Simulation summary

| crystal | symmetry | case | method | remark | result |
|---|---|---|---|---|---|
| (100) orthorhombic Au₃Bi surface | Pmmn | 11.6 Å film | LDA | doubtful | density of states N(E) averaged over approximately EF ± 0.2 eV 0.376 states/eV per atom |
| tetragonal ordered Hf₀.₅Ti₀.₅N | P4/mmm | - | PBE | - | density of states N(E) averaged over approximately EF ± 0.2 eV 0.415 states/eV per atom; mean carrier speed at the Fermi energy 7.323 10⁵ m/s |
| AgSe | F-43m | (110) surface, 10.5 Å film | PBE | - | density of states N(E) averaged over approximately EF ± 0.2 eV 0.928 states/eV per atom |
| (11-20) hexagonal CaGe₂ surface | P6₃mc | 4.0 Å film | PBE | - | density of states N(E) averaged over approximately EF ± 0.2 eV 0.323 states/eV per atom |
| monoclinic TaSnSe₄ | P2/m | 2D form, 1 layer | rVV10 | doubtful: the cell's symmetry or starting geometry may have kept it from a lower structure | density of states N(E) averaged over approximately EF ± 0.2 eV 0.429 states/eV per atom |
| CoP | - | (001) film, about 11 Å thick, with As for the outermost P | PBE | - | density of states N(E) averaged over approximately EF ± 0.2 eV 0.455 states/eV per atom |
| Pb | - | (001)-oriented slab, about 7 Å thick | PBE | - | density of states N(E) averaged over approximately EF ± 0.2 eV 0.808 states/eV per atom |
| monoclinic TaSnS₂Se₂ | Pm | - | r²SCAN+D3(BJ) | - | density of states N(E) averaged over approximately EF ± 0.2 eV 0.385 states/eV per atom |